Task: estimate the r²SCAN result for an O atom (bonded to 3 In; 3.20 Å from the defect) at interstitial H (charge +1; as a hydroxyl; nearest metals In at 2.7 Å, In at 2.7 Å, In at 2.8 Å, In at 3.2 Å and Ga at 3.4 Å) in amorphous indium gallium zinc oxide with an atomic ratio of In:Ga:Zn = 2:1:1 (remark: not checked against measurements; a learned potential made the glass; without the cell's charged background, about 0.2 eV higher per unit of positive charge; with the core hole its sign may differ).
Answer: initial-state O 1s binding-energy shift (relative to its element's mean in the defect-free film) -0.13 eV and initial-state O 1s binding-energy shift (relative to the same atom without the defect) -0.03 eV

Task: estimate the r²SCAN result for an O atom (bonded to 2 In and 2 Zn; 2.98 Å from the defect) at an O vacancy holding two H (charge 0; as two H on metals; the missing O was bonded to 2 In, 1 Ga and 1 Zn; nearest metals Zn at 2.0 Å, Ga at 2.4 Å, In at 2.5 Å, In at 2.5 Å and Ga at 3.3 Å) in amorphous InGaZnO₄ with a low mass density of 4.75 g cm⁻³ (remark: not checked against measurements; a learned potential made the glass; with the core hole its sign may differ).
Answer: initial-state O 1s binding-energy shift (relative to its element's mean in the defect-free film) -0.07 eV and initial-state O 1s binding-energy shift (relative to the same atom without the defect) 0.13 eV

Task: estimate the r²SCAN result for an O atom (bonded to 3 In and 1 Zn; 2.67 Å from the defect) at an O vacancy holding one H (charge -1; as H on metal; the missing O was bonded to 1 In, 1 Ga and 2 Zn; nearest metals In at 1.4 Å, In at 2.1 Å, In at 2.1 Å, Zn at 3.0 Å and Ga at 3.4 Å) in amorphous In-Ga-Zn oxide (In:Ga:Zn = 4:2:3) (remark: not checked against measurements; a learned potential made the glass; metals trap two of the electrons, and in HSE06 such forms are almost never as stable as charge +1; without the cell's charged background, about 0.2 eV higher per unit of positive charge; with the core hole its sign may differ).
Answer: initial-state O 1s binding-energy shift (relative to its element's mean in the defect-free film) -0.26 eV and initial-state O 1s binding-energy shift (relative to the same atom without the defect) 0.09 eV

Q: What does r²SCAN give for an O atom (bonded to 2 In and 1 Ga; 2.39 Å from the defect) at interstitial H (charge -1; as a hydroxyl; nearest metals Ga at 2.4 Å, In at 2.5 Å, Ga at 3.0 Å, In at 3.3 Å and Ga at 3.3 Å) in amorphous indium gallium zinc oxide with an atomic ratio of In:Ga:Zn = 1:2:1 (remark: not checked against measurements; a learned potential made the glass; metals trap two of the electrons, and in HSE06 such forms are almost never as stable as charge +1; includes a lasting rearrangement of the glass; without the cell's charged background, about 0.2 eV higher per unit of positive charge; with the core hole its sign may differ)?
A: The initial-state O 1s binding-energy shift (relative to its element's mean in the defect-free film) is -0.73 eV and the initial-state O 1s binding-energy shift (relative to the same atom without the defect) is -0.36 eV.

Task: estimate the r²SCAN result for an O atom (bonded to 2 In and 1 Ga; 2.80 Å from the defect) at interstitial H (charge -1; as H on metal; nearest metals In at 1.8 Å, In at 2.0 Å, Ga at 2.8 Å, In at 3.0 Å and Ga at 3.7 Å) in amorphous In-Ga mixed oxide with a molar In-to-Ga ratio of 3:1 (remark: not checked against measurements; a learned potential made the glass; usually not the lowest form at this charge; without the cell's charged background, about 0.2 eV higher per unit of positive charge; with the core hole its sign may differ).
Answer: initial-state O 1s binding-energy shift (relative to its element's mean in the defect-free film) -0.67 eV and initial-state O 1s binding-energy shift (relative to the same atom without the defect) -0.26 eV

Q: What does r²SCAN give for an O atom (bonded to 2 In and 1 Zn; 3.79 Å from the defect) at interstitial H (charge -1; as a hydroxyl; nearest metals Zn at 2.4 Å, Zn at 2.5 Å, In at 2.5 Å, Zn at 2.5 Å and In at 2.9 Å) in amorphous indium gallium zinc oxide with an atomic ratio of In:Ga:Zn = 5:1:6 (remark: not checked against measurements; a learned potential made the glass; metals trap two of the electrons, and in HSE06 such forms are almost never as stable as charge +1; includes a lasting rearrangement of the glass; without the cell's charged background, about 0.2 eV higher per unit of positive charge; with the core hole its sign may differ)?
A: The initial-state O 1s binding-energy shift (relative to its element's mean in the defect-free film) is -0.39 eV and the initial-state O 1s binding-energy shift (relative to the same atom without the defect) is 0.00 eV.

Task: estimate the r²SCAN result for an O atom (bonded to 3 Ga; 2.95 Å from the defect) at an O vacancy (charge 0; the missing O was bonded to 3 Ga; nearest metals Ga at 1.4 Å, Ga at 1.5 Å, Ga at 2.3 Å, Ga at 3.2 Å and Ga at 3.6 Å) in Ga₂O₃ in the amorphous phase (remark: not checked against measurements; a learned potential made the glass; with the core hole its sign may differ).
Answer: initial-state O 1s binding-energy shift (relative to its element's mean in the defect-free film) -0.20 eV and initial-state O 1s binding-energy shift (relative to the same atom without the defect) -0.30 eV

Task: estimate the r²SCAN result for an O atom (bonded to 1 Ga and 3 Zn; 3.84 Å from the defect) at an O vacancy (charge 0; the missing O was bonded to 4 Zn; nearest metals Zn at 1.5 Å, Zn at 1.8 Å, Zn at 1.9 Å, Zn at 3.2 Å and Zn at 3.3 Å) in amorphous indium gallium zinc oxide with an atomic ratio of In:Ga:Zn = 1:1:4 (remark: not checked against measurements; a learned potential made the glass; with the core hole its sign may differ).
Answer: initial-state O 1s binding-energy shift (relative to its element's mean in the defect-free film) 0.09 eV and initial-state O 1s binding-energy shift (relative to the same atom without the defect) -0.26 eV